Crystal & Space group & System & Functional & Remark & Result \\
\hline
LaNi2In2 & I4/mmm & (213) surface, no spin & r²SCAN+rVV10 & - & surface energy 1.3 J/m² \\
Mg₂ZnO₃ & I4/mmm, #139 & - & HSE & - & computed minimum direct energy gap 5.22 eV \\
(101̄1)-oriented Pd₃Se₂ surface & R32, #155 & - & r²SCAN & - & r²SCAN adsorption energy of OH 0.81 eV; r²SCAN adsorption energy of OOH 4.12 eV; OH adsorption energy minus OOH adsorption energy with the r2SCAN meta-GGA functional -3.314 eV \\
TmSbO4 & P-1 & - & r²SCAN & - & crystallographic density Dx 8.10 g/cm^3; energy above the convex hull of competing phases -93 meV/atom \\
Mg₂GaPN₄ & Pc, #7 & - & HSE & - & computed electronic band gap 4.8 eV \\
Zr₅Al₃C & P6₃/mcm, #193 & He in an interstitial position & r²SCAN & - & binding energy (BE) of one additional He atom -2.23 eV; volume occupied by a single inserted He atom 7.8 Å³; ΔM_tot of the cell on adding one He atom 0.00 μB \\
CuPt-ordered InSb₀.₅As₀.₅ & R3m, #160 & - & r²SCAN+rVV10 & - & elongation of the Wulff shape 1.05; particle flatness (Wulff model) 1; Wulff area fraction of the main facet family 46 %; ⟨γ⟩_Wulff 0.585 J/m²; nanoparticle formation energy (size 5 nm) -0.105 eV per atom; Wulff crystal sphericity 0.93 \\
ordered In₀.₇₅Al₀.₂₅Sb & P4̄3m, #215 & neutral Al-site vacancy, μ_Al at the Al-rich limit & r²SCAN+rVV10 & - & formation energy E_f 2.6 eV \\
YIn₇Si₈O₂₈ & C2, #5 & - & r²SCANh & - & magnetic moment per atom 0.0 Bohr magnetons per atom \\
Ca5Si3 & I4/mcm & (102) surface & r²SCAN & - & electron work function 3.0 eV \\
(111)-oriented TiRh₃ surface & Pm3̄m, #221 & - & r²SCAN & - & electron work function 4.6 eV \\
(101̄4)-oriented Ba₈La₁₅ScO₃₂ surface & R3̄m, #166 & - & r²SCAN & perhaps lowered by a distortion & surface energy 0.9 J/m² \\
BaMgNi & P2₁/m, #11 & - & r²SCAN+rVV10 & - & crystallographic density Dx 4.10 g/cm^3; energy above the convex hull of competing phases 63 meV/atom; atomization energy per atom 3.02 eV per atom; total DOS at the Fermi energy 0.53 per eV per atom \\
Ca₂Pd₄Al₃ & Cmce, #64 & - & r²SCAN & - & ρ(300 K) 28 uOhm cm \\
IrVO₅ & C2/c, #15 & - & r²SCAN+U & - & bulk elastic modulus 66 GPa \\
quadruple perovskite YCu₃V₄O₁₂ & - & neutral O-site vacancy, μ_O at the O-rich limit & r²SCAN & - & formation energy E_f 3.9 eV \\